{"compound": "(-111) facet of monoclinic HfO2, bare before replacement of O by 2 Cl at 5.3 nm⁻²", "system": "recoil ejection of HfCl2 from the surface, HfCl2 kicked as a unit along the outward surface normal, shared ligands included, bound by 4 Hf-O and 2 Cl-Hf bonds, Hf 5.73 Å below the topmost atom, 1.31 nm² supercell, T = 0 K", "method": "RPBE on r2SCAN geometries", "remark": "not checked against measurements", "neutral HfCl2 removal energy at frozen geometry [eV]": 15.23}